Calculated properties

[TASK on r²SCAN geometries] Be_B-doped cubic BN (F-43m) at 3.12% B-site occupancy (2.7×10^21 cm^-3), neutral dopants in a periodic supercell, undoped r2SCAN lattice parameters, without SOC (remark: the same calculation in HSE06 missed its lab check): calculated change in the band gap (undoped host with as many holes in jellium) = 0.058 eV, optical effective mass (undoped host with as many holes in jellium) = 0.697 m_e, unscreened plasma energy (undoped host with as many holes in jellium) = 2.29 eV
[PBE0-D3(BJ)//ωB97X-D3(BJ)] the gas-phase ion-pair formation e⁻ + Zr(OMe)4(NCMe) → Zr(OMe)3(NCMe)⁺ + OCH3⁻ + e⁻, NCMe: acetonitrile (remark: not checked against measurements): thermochemical threshold energy at 0 K = 7.17 eV
[LAK on r²SCAN geometries] amorphous In-Ga-Zn-O (In:Ga:Zn = 2:3:1), In atom (neighbours O at 2.07, 2.09, 2.13, 2.15 and 2.26 Å; nearest metal Zn at 3.16 Å; 4.34 Å from the defect) at an O vacancy holding one H (charge 0; as H on metal; the missing O was bonded to 2 In and 2 Ga; nearest metals Ga at 2.0 Å, In at 2.1 Å, Ga at 2.2 Å, In at 2.2 Å and Zn at 3.4 Å) (remark: a learned potential made the glass; it may ionize in a larger cell; this form is never the stable one in HSE06): net s spin on the atom (in its PAW sphere) = 0.005 electrons, net p spin on the atom (in its PAW sphere) = 0.000 electrons, net d spin on the atom (in its PAW sphere) = 0.000 electrons
[r2SCAN] underdense amorphous InGaZnO4 of density 4.75 g/cm³, O atom (bonded to 2 In and 1 Zn; 3.82 Å from the defect) at interstitial H (charge -1; as a hydroxyl; nearest metals In at 2.5 Å, Zn at 2.7 Å, Zn at 2.7 Å, In at 3.6 Å and Ga at 3.6 Å) (remark: such values missed their lab check; a learned potential made the glass; metals trap two of the electrons, and in HSE06 such forms are almost never as stable as charge +1): quadrupole coupling C_Q of ¹⁷O = 4.31 MHz, field-gradient asymmetry η = 0.20
[LAK on r²SCAN geometries] amorphous In-Ga oxide (In:Ga = 1:2), O atom (neighbours Ga at 1.78 Å (which has 4 O), In at 1.97 Å (4 O); 2.92 Å from the defect) at an O vacancy (charge 0; the missing O was bonded to 2 In and 1 Ga; nearest metals In at 1.8 Å, Ga at 1.8 Å, In at 2.5 Å, Ga at 3.6 Å and Ga at 3.6 Å) (remark: such values missed their lab check; a learned potential made the glass): quadrupole coupling C_Q of ¹⁷O = -6.86 MHz, field-gradient asymmetry η = 0.26
[r²SCAN+rVV10] hydroxylated α-cristobalite SiO2(101) (single silanols, 4.9 OH/nm²), band of the umbrella of CH3 bonded to N (6 modes per cell) at the reacting site after the step O-SiMe3* + Sn(NMe2)4 → O-Sn(NMe2)3* + SiMe3(NMe2) (earlier: SiMe3(NMe2) binds at O-H and loses NMe2 as HNMe2), 1.6 nm² supercell (remark: such values missed their lab check in r2SCAN+rVV10; the product may have lower forms): harmonic wavenumber of the band's lowest mode = 1424 cm-1, harmonic wavenumber of the band's highest mode = 1460 cm-1
[r²SCAN-D4/SMD//B3LYP-D4] hydrolysis of the Si-H bond of Si(GeH3)3-H (a cluster model of SiGe) by water assisted by H3PO4 in aqueous solution, adduct-free direct pathway, 1 M etchant, 3 added explicit waters (remark: this method missed its lab check; the change with temperature is unreliable): log10 of the Eyring rate per bond in s⁻¹ (80 °C, 1 mol/L of etchant) = -8.4, log10 of the Eyring rate per bond in s⁻¹ (160 °C, 1 mol/L of etchant) = -6.4
[ωB97M(2) with measured sublimation enthalpies] reaction 3 WOF4(g) + 3/2 (CH3)2NNH2(g) → W(s) + 2 WF6(g) + 3 CO(g) + 6 H2(g) + 3/2 N2(g) (remark: the same calculation in ωB97M-V missed its lab check): reaction enthalpy at 298 K = 4.18 eV
[optB88-vdW on rev-vdW-DF2 geometries] bare TiN(100), ordered monolayer of the phosphonic acid C7H9O3P (R-PO(OH)2 → RPO3H* + ½ H2, R = benzyl) (remark: not checked against measurements; a small difference, which magnifies errors): reaction energy per added molecule (on going from 3.20 to 3.74 per nm², negative if favourable) = -4.5 eV, reaction energy per added molecule (on going from 3.74 to 4.48 per nm², negative if favourable) = -3.4 eV
[HISS] HfZrO4 (space group No. 7), (H(i)–C(O)) defect complex, O position, neighbour shell 1 Hf + 2 Zr averaging 2.11 Å, spin moment 0 μB at q = +1, 1 μB at q = 0 (remark: one charge is never the lowest (negative U); this method missed its lab check): transition level above valence band (+1/0) = 3.84 eV, transition level below conduction band (+1/0) = 2.65 eV
[rev-vdW-DF2] H/Si(110) at 1 ML coverage (one H atop each surface Si), band of the antisymmetric deformation of CH3 bonded to Si (6 modes per cell) at the reacting site after the step Si-H* + SiMe3(NMe2) → Si-SiMe3* + HNMe2, 1.3 nm² supercell (remark: not checked against measurements; the product may have lower forms): infrared intensity (per cell, field normal to the surface) = 3.8 km/mol
[PBEsol ΔSCF on r²SCAN+rVV10 geometries] bare GaAs(110) surface, surface Ga atom (bonded to 3 As, and to As of the adsorbate; 0.5 Å below the adsorbate-free surface's top heavy atom) beside intact adsorbed AsH3, θ = 0.74 nm⁻² (remark: its lab check passed, but had no case like this; its calibration, in a metal, may not carry over): core-level Ga 2p3/2 binding energy (from the vacuum level of the adsorbate-free surface, calibrated to one measured line) = 1121.83 eV